With PBEsol, we obtain for FeNiO<sub>3</sub> (R-3) a N(E) within ~0.2 eV of E<sub>F</sub> of 0.595 states/eV per atom and a largest atomic spin magnetic moment of 1.130 Bohr magnetons.

Calculations on ordered Nb<sub>0.5</sub>Ta<sub>0.5</sub>Mo<sub>2</sub> (Cmm2) with r²SCAN yield a N(E) within ~0.2 eV of E<sub>F</sub> of 0.521 states/eV per atom, a ħω_p (directional average) of 7.099 eV and a product of resistivity and electron mean free path, averaged over directions of 8.196 10⁻¹⁶ Ω m².

Calculations on MgWRh2 (P4/mmm) (+4.5% biaxial strain in the (100) plane) with WC yield a N(E) within ~0.2 eV of E<sub>F</sub> of 0.702 states/eV per atom and a mean in-plane stress σ<sub>∥</sub> (positive = tensile) of 12.60 GPa.

With PBEsol, we obtain for SrPd2SnP (I4mm) a N(E) within ~0.2 eV of E<sub>F</sub> of 0.448 states/eV per atom.